Crystal	Symmetry	System	Theory	Result
scandium dioxide	C2/m	substitutional chlorine on the oxygen site (Cl$_\text{O}$), Wyckoff position 4i (0.4, 0, 0.55), chemical potentials set by the decomposition products	r2SCAN with HSE06 band edges	formation energy at the VBM for charge state +1 2.22 eV; formation energy at the VBM for charge state 0 4.95 eV; formation energy at the VBM for charge state -1 7.80 eV
orthorhombic yttrium cobaltite	-	substitutional fluorine on the oxygen site (F$_\text{O}$), Wyckoff 8d, x = 0.2, y = 0.55, z = 0.69, at equilibrium with the competing phases the host would decompose into	r2SCAN with HSE06 band edges	formation energy (E$_F$ = E$_g$/2) 0.85 eV